Simulation summary

formula & case & functional & remark & result \\
\hline
F at an O vacancy near the interface of SiO$_2$ with Si-strained Si$_{0.75}$Ge$_{0.25}$(001) & 0.4 Å into the a-SiO$_2$ from interface 1 & r2SCAN meta-GGA & one site in one model; its depth differs with its charge; not checked against measurements & energy released on binding a free F atom, with the defect in charge state 0 both before and after 4.33 eV; energy released on binding a free F atom with the Fermi level in the middle of the Si$_{0.75}$Ge$_{0.25}$ band gap 4.33 eV; F removal energy referenced to the free atom at E$_F$ = E$_v$ + E$_g$ of Si$_{0.75}$Ge$_{0.25}$ (positive if bound) 4.33 eV \\
oxygen vacancy with an added fluorine atom near the interface of orthorhombic Hf$_{0.5}$Zr$_{0.5}$O$_2$(100) deposited on amorphous Al$_2$O$_3$ & 0.7 Å into the a-Al$_2$O$_3$ from interface 1 & HISS & one site in one model; not checked against measurements & energy released on binding a free F atom, with the defect in charge state +1 both before and after 7.05 eV; binding energy (positive if bound) relative to a free F atom (Fermi level at the CBM of orthorhombic Hf0.5Zr0.5O2) 6.12 eV \\
Ge dangling bond (backed by two Ge and one Si) with added F near the interface of SiO2 on relaxed Si0.25Ge0.75(001) & within Si$_{0.25}$Ge$_{0.75}$, 0.5 Å from interface no. 2 & r2SCAN meta-GGA & one site in one model; the site was built around H, so may be tight; a lower structure may be missing; not checked against measurements & energy released on binding a free F atom, with the defect in charge state 0 both before and after 4.79 eV; E$_{bind}$(F) (relative to the isolated atom, ε$_F$ at the VBM of Si$_{0.25}$Ge$_{0.75}$, positive if exothermic) 4.79 eV; energy released on binding a free F atom with the Fermi level in the middle of the Si$_{0.25}$Ge$_{0.75}$ band gap 4.69 eV; F removal energy referenced to the free atom at E$_F$ = E$_v$ + E$_g$ of Si$_{0.25}$Ge$_{0.75}$ (positive if bound) 4.45 eV \\
Si dangling bond (backed by three O) with added F near the interface of SiO2 on Si(001) under 1.5% biaxial tension & 3.6 Å into the a-SiO$_2$ from interface 2 & HSE06 hybrid DFT & one site in one model; the site was built around H, so may be tight; a lower structure may be missing; not checked against measurements & energy released on binding a free F atom, with the defect in charge state 0 both before and after 6.93 eV; E$_b$ vs. free F atom (E$_F$ = E$_V$ of Si, positive if bound) 6.93 eV; dissociation energy to release a free F atom with the Fermi level at midgap of Si (positive if bound) 6.93 eV; E$_b$ vs. free F atom (E$_F$ = E$_C$ of Si, positive if bound) 6.93 eV \\
N vacancy with added F near the interface of Si$_3$N$_4$ on the polar faces of Al$_{0.25}$Ga$_{0.75}$N & within Al$_{0.25}$Ga$_{0.75}$N at 3.9 Å from interface 1, formed by Si$_3$N$_4$ and the metal-polar (0001) surface of Al$_{0.25}$Ga$_{0.75}$N & HISS & one site in one model; not checked against measurements & energy released on binding a free F atom, with the defect in charge state +2 both before and after 6.48 eV; energy released on binding a free F atom, with the defect in charge state +1 both before and after 4.16 eV; energy released on binding a free F atom, with the defect in charge state 0 both before and after 4.74 eV; E$_{bind}$(F) (relative to the isolated atom, ε$_F$ at the VBM of Al$_{0.25}$Ga$_{0.75}$N, positive if exothermic) 5.38 eV; energy released on binding a free F atom with the Fermi level in the middle of the Al$_{0.25}$Ga$_{0.75}$N band gap 5.20 eV; F removal energy referenced to the free atom at E$_F$ = E$_v$ + E$_g$ of Al$_{0.25}$Ga$_{0.75}$N (positive if bound) 3.97 eV \\
O vacancy with added F near the HfSiO$_4$/Si(001) interface & 0.4 Å inside the amorphous HfSiO$_4$ layer from interface 1, the top (001) Si face & HISS & one site in one model; a lower structure may be missing; not checked against measurements & E$_b$ vs. free F atom (E$_F$ = E$_V$ of Si, positive if bound) 6.00 eV \\
V_O–F pair near the amorphous Al$_2$O$_3$/β-Ga$_2$O$_3$($\bar{2}$01) heterointerface & 5.0 Å into the a-Al$_2$O$_3$ from interface 1 & HSE06 hybrid DFT & one site in one model; a lower structure may be missing; not checked against measurements & binding energy (positive if bound) relative to a free F atom (Fermi level at the VBM of β-Ga2O3) 2.05 eV; binding energy (positive if bound) relative to a free F atom (Fermi level at mid-gap of β-Ga2O3) 4.14 eV; binding energy (positive if bound) relative to a free F atom (Fermi level at the CBM of β-Ga2O3) 6.24 eV \\
nitrogen dangling bond with three Ga neighbours plus an added F atom, near the interface of SiO$_2$ grown on the polar faces of GaN & 1.0 Å into the GaN from its (000$\bar{1}$) nitrogen-face interface with SiO$_2$ (interface 2) & r2SCAN meta-GGA & one site in one model; the site was built around H, so may be tight; a lower structure may be missing; the passivant doesn't stay bonded at the defect; the defect moves or rebonds away from this site; not checked against measurements & energy released on binding a free F atom, with the defect in charge state -1 both before and after 2.19 eV; energy released on binding a free F atom with the Fermi level in the middle of the GaN band gap 2.19 eV; F removal energy referenced to the free atom at E$_F$ = E$_v$ + E$_g$ of GaN (positive if bound) 2.83 eV \\
Sn on In's site with added F near the interface of amorphous HfO2 on amorphous In2O3 & 3.0 Å into the amorphous In2O3 from interface 1 & HSE06 hybrid DFT & one site in one model; includes a wider rearrangement of the stack; not checked against measurements & energy released on binding a free F atom, with the defect in charge state +2 both before and after 3.14 eV; binding energy of F relative to a free F atom (positive if bound), Fermi level at the VBM of amorphous In$_2$O$_3$ 1.13 eV; binding energy with respect to atomic F (positive = exothermic binding) at E$_F$ = E$_V$ + E$_g$/2 of amorphous In$_2$O$_3$ 2.15 eV \\
a regular Ge-Ge bond with added F near the interface of GeO2 on Ge(001) & 1.1 Å into the Ge from interface 1 & r2SCAN meta-GGA & one site in one model; not checked against measurements & energy released on binding a free F atom, with the defect in charge state 0 both before and after 3.19 eV; E$_b$ vs. free F atom (E$_F$ = E$_V$ of Ge, positive if bound) 3.46 eV; dissociation energy to release a free F atom with the Fermi level at midgap of Ge (positive if bound) 3.43 eV; E$_b$ vs. free F atom (E$_F$ = E$_C$ of Ge, positive if bound) 3.57 eV \\
V_O–F complex near the interface of Al$_2$O$_3$ with Ga-terminated GaAs(001) & 0.1 Å into the amorphous Al2O3 from interface 1, the upper cation-terminated (001) face of GaAs against Al2O3 & HSE06 hybrid DFT & one site in one model; includes a wider rearrangement of the stack; a lower structure may be missing; not checked against measurements & E$_{bind}$(F) (relative to the isolated atom, ε$_F$ at the VBM of GaAs, positive if exothermic) 3.68 eV; energy released on binding a free F atom with the Fermi level in the middle of the GaAs band gap 4.31 eV; F removal energy referenced to the free atom at E$_F$ = E$_v$ + E$_g$ of GaAs (positive if bound) 5.11 eV \\
a regular Si-Si bond with added F near the interface of SiO2 on Si0.5Ge0.5(001) strained to Si & 1.6 Å into the Si0.5Ge0.5 from interface 1 & HSE06 hybrid DFT & one site in one model; its depth differs with its charge; not checked against measurements & F removal energy referenced to the free atom at E$_F$ = E$_v$ + E$_g$ of Si$_{0.5}$Ge$_{0.5}$ (positive if bound) 3.99 eV \\
O vacancy plus F close to the interface between monoclinic-phase HfO$_2$(001) and amorphous SiO$_2$ & 2.0 Å into the a-SiO$_2$ from interface 1 & HSE06 hybrid DFT & one site in one model; a nearby site is lower; a lower state of another sort isn't counted; the passivant doesn't stay bonded at the defect; not checked against measurements & energy released on binding a free F atom, with the defect in charge state 0 both before and after 5.30 eV \\
(V_N + F) near the interface of GaN(0001) with overlying Al$_2$O$_3$ & 0.9 Å into the GaN from its (000$\bar{1}$) nitrogen-face interface with Al$_2$O$_3$ (interface 2) & r2SCAN meta-GGA & one site in one model; a lower state of another sort isn't counted; not checked against measurements & E$_{bind}$(F) (relative to the isolated atom, ε$_F$ at the VBM of GaN, positive if exothermic) 6.25 eV \\
near-interface N_O plus F in an a-Al$_2$O$_3$/a-InGaZnO$_4$ stack & 0.2 Å into the a-InGaZnO$_4$ from interface 1 & HSE06 hybrid DFT & one site in one model; includes a wider rearrangement of the stack; its depth differs with its charge; an unsure charge correction; not checked against measurements & energy released on binding a free F atom, with the defect in charge state +5 both before and after 2.40 eV \\
O vacancy with added F near the amorphous Al$_2$O$_3$/amorphous SiO$_2$ interface & 1.7 Å into the a-SiO$_2$ from interface 1 & HISS & one site in one model; includes a wider rearrangement of the stack; not checked against measurements & dissociation energy for release of a free F atom, E$_F$ = E$_{CBM}$ of a-Al$_2$O$_3$ 5.60 eV \\
an O vacancy with added F near the interface of Si4O5N2 on Si(001) & 0.6 Å into the Si from interface 2 & r2SCAN meta-GGA & one site in one model; a nearby site is lower; a lower state of another sort isn't counted; not checked against measurements & energy released on binding a free F atom, with the defect in charge state 0 both before and after 4.50 eV; E$_b$ vs. free F atom (E$_F$ = E$_V$ of Si, positive if bound) 4.73 eV; dissociation energy to release a free F atom with the Fermi level at midgap of Si (positive if bound) 4.50 eV; E$_b$ vs. free F atom (E$_F$ = E$_C$ of Si, positive if bound) 4.59 eV \\
O vacancy with added F near the HfO$_2$/Si(001) interface & 2.7 Å inside the amorphous HfO$_2$ layer from interface 1, the top (001) Si face & HSE06 hybrid DFT & one site in one model; a nearby site is lower; a lower state of another sort isn't counted; a lower structure may be missing; not checked against measurements & E$_b$ vs. free F atom (E$_F$ = E$_V$ of Si, positive if bound) 5.11 eV; dissociation energy to release a free F atom with the Fermi level at midgap of Si (positive if bound) 5.68 eV; E$_b$ vs. free F atom (E$_F$ = E$_C$ of Si, positive if bound) 6.24 eV \\